First-principles data

When a Si atom (bonded to 4 Si at 2.37 to 2.43 Å; 2.9 Å from the defect's centre; 2.1 Å into the Si from the interface) at interstitial H (charge -1; 1.0 Å into the Si from the interface) in a stack of Si4O5N2/Si(001) interface is calculated with HSE06 (remark: one small model of the interface; a bond of the stack has broken), the intrinsic-atomic-orbital (IAO) charge of Si (ground state) is -0.07 e.
When a Si atom (bonded to 1 O at 1.66 Å, 1 N at 1.70 Å and 2 Si at 2.33 to 2.42 Å; bonded to the added N; 1.1 Å into the Si from the interface) at a regular Si-Si bond with added N (charge -1; 1.0 Å into the Si from the interface) in a stack of nitrided SiO2/Si(001) is calculated with HSE06 (remark: one small model of the interface), the intrinsic-atomic-orbital (IAO) charge of Si (ground state) is 0.98 e.
When a Si atom (bonded to 3 O at 1.64 Å and 1 Si at 2.41 Å; 1.4 Å from the defect's centre; 2.6 Å into the amorphous SiO2 from the interface at the Si face (0001) of 4H-SiC) at an O vacancy (charge +2; 2.7 Å into the amorphous SiO2 from the interface at the Si face (0001) of 4H-SiC) in a stack of SiO2 on the polar faces of 4H-SiC is calculated with HSE06 (remark: one small model of the interface), the intrinsic-atomic-orbital (IAO) charge of Si (ground state) is 1.36 e.
We ran HSE06 on a Si atom (bonded to 1 N at 1.82 Å and 2 Si at 2.36 to 2.45 Å; 3.2 Å from the defect's centre; 1.0 Å into the Si from the interface) at an N vacancy with added H (charge 0; 0.3 Å into the amorphous Si3N4 from the interface) in a stack of Si3N4/Si(001) interface (remark: one small model of the interface; atoms move off their sites) and found that its intrinsic-atomic-orbital (IAO) charge of Si (ground state) is 0.37 e.